Simulation summary

Q: What does r2SCAN give for GaZn₂Ca₂ in Immm?
A: The ρλ figure of merit along the worst transport axis is 20.0 ×10⁻¹⁶ Ω m².